Simulation summary

Formula & Symmetry & Method & Formation energy per atom [eV atom⁻¹] \\
\hline
GeWO4 & P21/c & PBEsol & -1.85 \\
Sr4SiTeSe & Pnma & r2SCAN+rVV10 & -1.36 \\
Nb3MoN6 & P21/m & r2SCAN & -0.98 \\
MoMn7Sb4 & P4mm & r2SCAN & -0.09 \\